Computed values

Compound & Case & Theory & Remark & Result \\
\hline
amorphous Ga-Zn mixed oxide with a molar Ga-to-Zn ratio of 5:1 & Ga atom (bonded to 5 O; 3.11 Å from the defect) at an O vacancy holding one H (charge +1; as H on metal; the missing O was bonded to 3 Ga; nearest metals Ga at 2.0 Å, Ga at 2.4 Å, Ga at 2.5 Å, Ga at 3.1 Å and Zn at 3.5 Å) & LAK on r2SCAN geometries & such values missed their lab check; a learned potential made the glass & C_Q (e²qQ/h) of ⁷¹Ga -20.5 MHz \\
a free-standing (001) film of 6 cation layers cut from monoclinic (P21/c) ZrO2 & with 1 NH3 taken up on each face per 27 Å² cell & r2SCAN on r2SCAN+rVV10 geometries & not checked against measurements; sensitive to the arrangement of H & absolute vacuum-level difference between the two surfaces 0.00 eV \\